{"compound": "Ba3Mg2Zn", "space_group": "P4/mmm", "system": "(110) surface, 11.6 Å film", "method": "DFT (LDA)", "remark": "doubtful", "density of states within about 0.2 eV of the Fermi energy [states/eV per atom]": 0.945}
{"compound": "BaSrCu2Si2", "space_group": "P-3m1", "system": "(11-20) face, 8.2 Å thick layer", "method": "DFT (LDA)", "density of states within about 0.2 eV of the Fermi energy [states/eV per atom]": 0.828}
{"compound": "Zr4NbPd3", "system": "(110) thin film, approximately 7 Å thick", "method": "DFT (r2SCAN)", "density of states within about 0.2 eV of the Fermi energy [states/eV per atom]": 1.256}
{"compound": "HfTi3C2As2", "space_group": "P3m1", "method": "DFT (r2SCAN)", "density of states within about 0.2 eV of the Fermi energy [states/eV per atom]": 0.629}
{"compound": "dicobalt nitride", "space_group": "Pnnm", "method": "WC", "remark": "doubtful: the average over energy may be far from the value at the Fermi level itself, and can even change the other way", "density of states within about 0.2 eV of the Fermi energy [states/eV per atom]": 0.860}
{"compound": "MgTaPt2", "space_group": "P4/mmm", "system": "(110) surface, 12.1 Å film", "method": "rev-vdW-DF2", "density of states within about 0.2 eV of the Fermi energy [states/eV per atom]": 0.609}
{"compound": "Ag7Cu", "space_group": "Cmmm", "method": "DFT (PBEsol)", "density of states within about 0.2 eV of the Fermi energy [states/eV per atom]": 0.245}
{"compound": "Lu2Cu2In", "space_group": "P4/mbm", "method": "r2SCAN+D3(BJ)-ATM", "density of states within about 0.2 eV of the Fermi energy [states/eV per atom]": 0.653}
{"compound": "SrNi2Si", "space_group": "Pmmn", "system": "(100) face, 7.9 Å thick layer", "method": "DFT (r2SCAN)", "remark": "doubtful", "density of states within about 0.2 eV of the Fermi energy [states/eV per atom]": 0.478}
{"compound": "FePd3", "space_group": "R-3m", "system": "(11-20) face, 8.2 Å thick layer", "method": "r2SCAN+rVV10", "density of states within about 0.2 eV of the Fermi energy [states/eV per atom]": 0.750, "spin polarization near the Fermi level [%]": -52.09, "maximum atom-resolved spin moment [Bohr magnetons]": 3.418}
{"compound": "La3Ga2Ge4", "space_group": "C2/m", "system": "(001) face, 8.5 Å thick layer", "method": "DFT (PBEsol)", "density of states within about 0.2 eV of the Fermi energy [states/eV per atom]": 0.485}
{"compound": "Ti5MoMn6", "system": "(001) thin film, t_film ≈ 12 Å, surface ∥ parent {110}_cubic, outermost Ti → Zr", "method": "DFT (r2SCAN)", "remark": "doubtful", "density of states within about 0.2 eV of the Fermi energy [states/eV per atom]": 0.576, "spin polarization near the Fermi level [%]": -44.85, "maximum atom-resolved spin moment [Bohr magnetons]": 2.879}
{"compound": "MnNi2Cu", "space_group": "I4/mmm", "system": "(100) face, 7.2 Å thick layer", "method": "HSEsol", "density of states within about 0.2 eV of the Fermi energy [states/eV per atom]": 0.289, "spin polarization near the Fermi level [%]": -36.98, "maximum atom-resolved spin moment [Bohr magnetons]": 4.243}
{"compound": "FeCo3Ni3", "space_group": "P63/m", "system": "(0001) surface, 10.0 Å film", "method": "DFT (PBEsol)", "remark": "doubtful", "density of states within about 0.2 eV of the Fermi energy [states/eV per atom]": 0.837, "spin polarization near the Fermi level [%]": -62.52}
{"compound": "Ti4CrAlC2", "space_group": "P-6m2", "method": "DFT (r2SCAN)", "density of states within about 0.2 eV of the Fermi energy [states/eV per atom]": 0.481, "spin polarization near the Fermi level [%]": 23.82, "arithmetic mean of the Voigt and Reuss shear moduli [GPa]": 99.60, "modulus of elasticity (Hill average) [GPa]": 235.7, "C11 [GPa]": 296.6, "C12 [GPa]": 59.23}
{"compound": "VSn2Se6", "space_group": "R-3", "method": "rev-vdW-DF2", "remark": "doubtful: the cells may differ in a second way, such as a distortion that only some of them made, so their differences needn't come from the stated change", "density of states within about 0.2 eV of the Fermi energy [states/eV per atom]": 0.542}